Crystal; Space group; Case; Theory; Remark; Substitutional energy [eV]
rhombohedral TiMoC; R3m; Ta_Mo defect (site 2 of 2), sublattice concentration 1/8; AM05; doubtful: it includes the strain energy of another functional's geometry; -0.27
TaWMoP3; R3; V substituting for W, 1 in 4; rMS-RPBEl; doubtful: it includes the strain energy of another functional's geometry; -0.92